DFT results

Within hybrid DFT (HSE06), Sb2Te2S (space group R3m) is found to have a theoretical electronic band gap of 0.87 eV. breathing pyrochlore Cr4InCuS8 was studied in DFT (r2SCAN), where its mass density equals 4.17 g cm⁻³, its formation energy ΔE_cp relative to the most competing phases equals -42 meV/atom and its cohesion energy equals 4.10 eV per atom. VLi2O3 (space group #9) was studied in r2SCAN+U, where its volume per atom equals 8.4 A^3/atom. Within r2SCAN, from the Fermi surface, TaZr3C4 (space group #221) is found to have an average unscreened plasma frequency of 5.03 eV.